First-principles data

DFT (PBE) gives Dy₅NiPb₃ (space group P6₃/mcm, #193) a volume of 27.1 Å³/atom.
DFT (PBE) predicts that PtPd₂Ni₃Si₃ (space group Amm2, #38) (-0.8% (010) biaxial strain) has a length of lattice vector a of 3.480 angstrom, a b lattice parameter of 10.74 angstrom, a unit-cell parameter c of 6.139 angstrom, a D_calc of 9.675 g/cm3, a mean nearest-neighbour distance of 2.372 angstrom and a d_min(Si–first shell) of 2.329 angstrom.